Calculated properties

Crystal; Case; Method; Remark; Ti 2p3/2 core-level shift with respect to the substrate line [eV]
bare C54-TiSi2(001); "surface Ti atom (bonded to H and 8 Si, and to C and Zn of the adsorbate; 0.1 Å above the adsorbate-free surface's top heavy atom; one of 2 alike) beside intact adsorbed ZnEt2, coverage 0.64 per nm²"; RPBE ΔSCF on r2SCAN+rVV10 geometries; "its lab check passed, but had no case like this; the thin slab distorts; the surface is metastable, as it has a lower form"; 0.66
bare (100) face of TiN; "surface Ti atom (bonded to 5 N, and to Si of the adsorbate; 0.1 Å below the adsorbate-free surface's top heavy atom) beside reacted SiCl4 (split into Cl3Si (on Ti) and Cl (on Ti)), surface coverage 0.86 nm⁻²"; RPBE ΔSCF on r2SCAN+rVV10 geometries; "its lab check passed, but had no case like this; other products may be lower"; 0.00